With r²SCAN+rVV10, we obtain for a top Ga atom (originally bonded to 3 F and 2 O) carrying 3 SCH3 (the surface has 3 F fewer) on β-Ga2O3(010) slab with a fluorinated surface holding 11.6 F per nm² (surface unit cell of 1.37 nm²) (remark: a state may be metastable; the surface is metastable, as it has a lower form) a Bader charge of the Ga atom of 1.64 e, a total Bader charge of the ligands of -1.00 e, an outward displacement of the Ga atom of 0.21 Å, a length of the Ga atom's shortest bond to the surface of 1.90 Å and a number of the Ga atom's remaining bonds to the surface of 2.